Simulation summary

r²SCAN gives the (010) surface of MgBeSe2 (space group Cm) (7.7 Å film) a theoretical minimum direct band gap of 3.702 eV.

WC predicts that tetragonal ordered TaMo0.75W0.25N (space group I4mm) (remark: doubtful: it includes the strain energy of another functional's geometry) has a ΔHf of -1.02 eV atom⁻¹.

rev-vdW-DF2 gives tetragonal ordered Sr0.5Ca0.5Mg4Ge3 (space group I4/mmm) (remark: doubtful: it includes the strain energy of another functional's geometry) a mixing energy relative to SrMg4Ge3 and CaMg4Ge3 in the P4/mmm structure of 1.060 meV atom⁻¹.

WC predicts that cubic ordered V3Te0.5Se0.5 (space group Pm-3) has a polycrystalline transverse sound velocity of 3.674 km s⁻¹ and a θD^el of 506.9 K.

SevenNet-0 (machine-learned potential) gives tetragonal ordered GaP0.2As0.4Sb0.4 (space group I-4m2) a V/N of 25.3 Å^3/atom.

r²SCAN gives the (11-20) surface of CrB2 (space group R-3m) (8.7 Å film) an electronic density of states near the Fermi level (within about 0.2 eV) of 0.286 states/eV per atom, a degree of spin polarisation around EF of 25.31 % and a largest single-site spin moment (m_max) of 1.775 μB.

HSE06+D3(BJ) gives a nanosheet of monoclinic NbMoS3Se (space group Cm) (2 layers) (remark: doubtful: the run may have ended in a false, metastable or unconverged electronic or spin state) a theoretical bandgap of 0.00 eV.

BEEF-vdW predicts that a neutral Cu vacancy in CuFeI4 (space group C2) (36-atom cell) (remark: doubtful) has a total spin magnetic moment of the cell of 0.003 μB and a largest single-site spin moment (m_max) of 3.379 μB.